First-principles data

Within SevenNet-l3i5 (machine-learned potential), the Co_Ni defect (9-fold site) in Ni2Al5 in P63/mmc (1/8 substitution) is found to have an energy of substitution of -0.2 eV.
Within PET-OMat-S (machine-learned potential), the P_S defect in a sheet of WS2 (1/24 substitution) is found to have an energy of substitution of 1.3 eV.
The In_Si defect in 3C-SiC (1/16 substitution) was studied in DFT-PBEsol, where its energy of substitution equals 4.1 eV.
Y substituting for Mg in MgZnO2 in Pmc21 (1 in 8) was studied in DFT-PBEsol (remark: doubtful), where its energy of substitution equals -0.7 eV.
The Zr_Y defect (site 1 of 3) in YScN2 in P3m1 (1/9 substitution) was studied in DFT (LDA), where its energy of substitution equals -0.9 eV.
S substituting for Se (next to 3 Sb) in BiSbSe2Br2 in P21/m (1 in 8) was studied in PET-OMat-S+D3(BJ) (machine-learned potential), where its energy of substitution equals -0.2 eV.
Within PBE+D3(BJ), the Cl_S defect in MoSSe in P-6m2 (1/8 substitution) is found to have an energy of substitution of 1.2 eV.
Within DFT-PBEsol, the Bi_Sn defect (site 1 of 3) in Sn3SiGe4 in Cm (1/12 substitution) is found to have an energy of substitution of 0.6 eV.
Pb substituting for Y in YAgF4 in R-3m (1 in 4) was studied in DFT-PBE, where its energy of substitution equals 8.0 eV.
Within PET-OMAD-S (machine-learned potential), the Hg_Ga defect (site 2 of 3) in InGa3Sb4 in R3m (1/12 substitution) is found to have an energy of substitution of 0.7 eV.
Within DFT-r2SCAN, vanadium incorporated on the Mo sublattice in W2MoSi6 in C222 (1/4 substitution) is found to have an energy of substitution of -0.3 eV.
Within DFT-r2SCAN, the P_Se defect in pseudocubic CdIn2Se4 (1/16 substitution) is found to have an energy of substitution of 2.0 eV.
Within SevenNet-0 (machine-learned potential), Mo substituting for W in D019 WIr3 in P63/mmc (1 in 6) is found to have an energy of substitution of 0.0 eV.
Within DFT-PBEsol, the P_Si defect in Ge5Si in Cm (+1.5% (11-20) biaxial strain ({110} of the parent cubic lattice), 1 out of 4 replaced) (remark: doubtful: it includes the strain energy of another functional's geometry) is found to have an energy of substitution of 0.2 eV.
Within PW91, the Cu_Mg defect in MgZn3O4 in P3m1 (1/4 substitution) (remark: doubtful: it includes the strain energy of another functional's geometry) is found to have an energy of substitution of 5.2 eV.
Within DFT-PBEsol, the Nb_Ti defect in HfTiB4 in P6/mmm (1/4 substitution) is found to have an energy of substitution of 0.8 eV.